Simulation summary

At the SevenNet-l3i5 (machine-learned potential) level, ordered InP0.5As0.5 (Pm) shows a bulk modulus of 52 GPa.
At the AM05 level, CuSn (Pm-3m) shows a density of states within about 0.2 eV of the Fermi level of 0.381 states/eV per atom and a mean Fermi velocity of 12.79 10⁵ m/s.
According to MACE-MPA-0 (machine-learned potential), ZrCrS2 (Pmm2) (remark: not the ground state; without LO-TO splitting) has a top optical phonon of 324 cm⁻¹.
At the r²SCAN level, Al3V3N8 (Pm) shows a calculated smallest direct gap of 0.844 eV.